DFT results

Formula, Method, Valence-band edge of the film above that of the substrate [eV], Conduction-band edge of the film above that of the substrate [eV]
"tetragonal MgF₂(110) grown on cubic Si(111), coincidence cell 3", r2SCAN+rVV10 with HSE06 band edges, -6.41, 2.11